First-principles data

With optB88-vdW, we obtain for the (110) surface of TiRhCuSn in F-43m (4.4 Å film) (remark: doubtful: it includes the strain energy of another functional's geometry) an E_surf of 1.26 J/m^2.